DFT results

Task: estimate the HSE12s result for a (0001) slab of Ir3Ta in R-3m (4.5 Å film) (remark: doubtful: it includes the strain energy of another functional's geometry).
Answer: γ_surf 2.95 J/m2

Q: What does DFT (r2SCAN) give for a neutral Cu vacancy in Hf2Cu2Ga in P4/mbm (30-atom cell, from the pure elements)?
A: The formation energy is 1.24 eV.

Q: What does DFT (PBEsol) give for BaMgAg2In2 in C2/m?
A: The density of electronic states g(E) within roughly 0.4 eV on either side of the Fermi level is 0.517 states/eV per atom.

Task: estimate the r2SCAN+D3(BJ) result for a two-dimensional crystal of TaO2I in Cmcm (1 layer).
Answer: mh* (harmonic average over directions) 0.622 m0

Q: What does DFT (PBEsol) give for the (001) surface of In4Bi in C2/m (16.5 Å film)?
A: The E_vac − EF is 3.98 eV.

Task: estimate the DFT (LDA) result for the Cd(Pd) defect (next to 2 Mg, 4 Mn and 6 Pd) in Pd5Mn2Mg in C2/m (1 in 20) (remark: doubtful: it includes the strain energy of another functional's geometry).
Answer: ΔE_sub 0.44 eV

Task: estimate the hybrid DFT (HSE06) result for Sr2MgBi2 in Cmc21.
Answer: cell volume per atom 35.9 A^3/atom

Task: estimate the DFT (PBEsol) result for a (001) slab of scheelite VGdO4 (8.5 Å film).
Answer: γ_surf 0.73 J/m2

Q: What does hybrid DFT (HSE06) give for a neutral Sr vacancy in Sr2Ag4In3Al in P-4m2 (30-atom cell)?
A: The density of electronic states g(E) within roughly 0.4 eV on either side of the Fermi level is 0.416 states/eV per atom.

Task: estimate the DFT (r2SCAN) result for the Tl(Cd) defect (site 5 of 5) in Zn5Cd5S8Te2 in P1 (1 in 10).
Answer: lattice constant a 4.105 Å, b-axis length 8.202 Å, lattice parameter c 14.76 Å, mean distance between the dopant and its 4 nearest neighbours 2.722 Å and change in average atomic volume 1.227 %

Q: What does DFT (PBEsol) give for a film with its surfaces parallel to the (100) planes of CuPt2Hf (about 8 Å thick ({110} on the underlying tetragonal axes), with Ag for the outermost Cu)?
A: The density of electronic states g(E) within roughly 0.2 eV on either side of the Fermi level is 0.776 states/eV per atom.

Q: What does DFT (PBEsol) give for a neutral Zr-on-Te antisite in a sheet of ZrTe (36-atom cell) (remark: doubtful)?
A: The E_vac − EF is 3.83 eV.

Task: estimate the PET-OMat-S+D3(BJ) (machine-learned potential) result for a sheet of HfSn2S4Se2 in C2/m (1 layer).
Answer: E_f -0.71 eV/atom

Q: What does PBEsol+DMFT give for a (010) slab of CoRu2Mn3As3 in Amm2 (16.5 Å film)?
A: The maximum PM-phase persistent d-shell moment is 3.776 μB and the instantaneous d-shell moment (maximum over sites) is 3.882 μB.

Task: estimate the rMS-RPBEl result for the Se(Cl) defect (site 1 of 2) in NbCs2OCl5 in I4mm (1 in 20) (remark: doubtful: it includes the strain energy of another functional's geometry).
Answer: ΔE_sub 2.78 eV

Q: What does DFT (PBEsol) give for Ga substituting for Ge (8-fold site) in La2ScRh4Ge3 in C222 (1 in 9)?
A: The density of electronic states g(E) within roughly 0.4 eV on either side of the Fermi level is 0.615 states/eV per atom.